DFT (LDA) run on KNaTeBr2Cl4 (C2) (remark: doubtful: it includes the strain energy of another functional's geometry) finished: energy of mixing from KNaTeBr6 and KNaTeCl6 in the P312 structure = -1.475 meV/atom